cesium tetrafluoroaurate [No. 71] was studied in WC, where its formation enthalpy equals -1.82 eV per atom.
Within LDA, AgPtSb [No. 216] is found to have a formation enthalpy of -0.16 eV per atom.
Y2RuP [No. 38] was studied in PET-OMAD-S (machine-learned potential), where its formation enthalpy equals -0.93 eV per atom.
TiPtSi [No. 186] was studied in r2SCAN-L, where its formation enthalpy equals -0.85 eV per atom.
Cd3SnSe4 [No. 121] was studied in r2SCAN+D3(BJ), where its formation enthalpy equals -0.55 eV per atom.
MgIn2GeN4 [No. 121] was studied in r²SCAN (remark: doubtful: two programs disagree under PBEsol), where its formation enthalpy equals -0.38 eV per atom.
Within r²SCAN, W2V3MoCr2 [No. 107] is found to have a formation enthalpy of 0.00 eV per atom.
Within LDA, NaGaSe2 [No. 122] is found to have a formation enthalpy of -0.86 eV per atom.
Within MACE-MPA-0 (machine-learned potential), BaCaPd4Zn4 [Cmmm] is found to have a formation enthalpy of -0.52 eV per atom.
Rh2ZnB2 [No. 139] was studied in PBEsol, where its formation enthalpy equals -0.36 eV per atom.
ordered Na0.5Li0.5BeAs [No. 164] was studied in PET-OMAD-S (machine-learned potential), where its formation enthalpy equals -0.40 eV per atom.
SrRhZn [No. 74] was studied in HSE06 (remark: doubtful: it includes the strain energy of another functional's geometry), where its formation enthalpy equals -0.39 eV per atom.